First-principles data

La2Au5Sn3 in C2/c by r²SCAN -> calculated band-gap energy 0.00 eV
B7CoY3 in Cmcm by r²SCAN -> calculated band-gap energy 0.00 eV
silica (SiO2) in I-42d by HSE -> calculated band-gap energy 7.72 eV; vs measured: SiO2 (amorphous, fused silica): band gap = 9.0 eV (298 K)
CdCeCl6 in C2/m by HSE -> calculated band-gap energy 2.85 eV
ZnS2O7 in P-1 by HSE -> calculated band-gap energy 7.00 eV
Pd6ScV in P4/mmm by r²SCAN -> calculated band-gap energy 0.00 eV
La3RhSn2 in Pnma by HSE -> calculated band-gap energy 0.00 eV
As2Cd2CsK in P4mm by r2SCAN+rVV10 -> calculated band-gap energy 0.60 eV